Simulation summary

DFT-r2SCAN run on tetragonal intermetallic Ti2VRh [P4/mmm] finished: logarithmic volume derivative of the magnetic moment = 2.96, modulus of hydrostatic compression = 157 GPa
DFT-r2SCAN run on cubic InTi4S8 (indium titanium sulfide) [F-43m] finished: logarithmic volume derivative of the magnetic moment = 0.54, modulus of hydrostatic compression = 66.3 GPa
DFT-r2SCAN run on tetragonal Y2Sc2BiP (yttrium scandium bismuth phosphide) [I4mm] finished: logarithmic volume derivative of the magnetic moment = 1.62, modulus of hydrostatic compression = 74.7 GPa
DFT-r2SCAN run on orthorhombic ScMn2BC [Cmcm] finished: logarithmic volume derivative of the magnetic moment = 3.14, modulus of hydrostatic compression = 169 GPa
DFT-r2SCAN run on orthorhombic intermetallic Dy3Co6Sn5 [Immm] (remark: 4f moments left out) finished: logarithmic volume derivative of the magnetic moment = 1.16, modulus of hydrostatic compression = 102 GPa
DFT-r2SCAN run on cubic Nd4Os6O19 (neodymium osmium oxide) [I23] (remark: 4f moments left out) finished: logarithmic volume derivative of the magnetic moment = -0.72, modulus of hydrostatic compression = 122 GPa
DFT-r2SCAN run on trigonal Ti3VS6 (titanium vanadium sulfide) [P-31c] finished: logarithmic volume derivative of the magnetic moment = 1.01, modulus of hydrostatic compression = 74.8 GPa
DFT-r2SCAN run on orthorhombic intermetallic Fe5Al6 [Immm] finished: logarithmic volume derivative of the magnetic moment = 1.14, modulus of hydrostatic compression = 127 GPa
DFT-r2SCAN run on tetragonal intermetallic ScMnPt6 [P4/mmm] finished: logarithmic volume derivative of the magnetic moment = 0.55, modulus of hydrostatic compression = 222 GPa
DFT-r2SCAN run on tetragonal intermetallic Fe4CuAl5 [P4/mmm] finished: logarithmic volume derivative of the magnetic moment = 2.21, modulus of hydrostatic compression = 120 GPa
r2SCAN+U run on rhombohedral Co2Ti3W(PO4)6 [R3] finished: logarithmic volume derivative of the magnetic moment = 0.19, modulus of hydrostatic compression = 133 GPa
DFT-r2SCAN run on orthorhombic Y7Ga2Te2 (yttrium gallium telluride) [Imm2] finished: logarithmic volume derivative of the magnetic moment = 0.48, modulus of hydrostatic compression = 60.5 GPa